DFT results

compound  space group  theory  ΔE (vs. I-43d phase) [meV atom⁻¹]
rhombohedral Hf3N4  R-3m, rhombohedral  GGA-PBEsol  51.63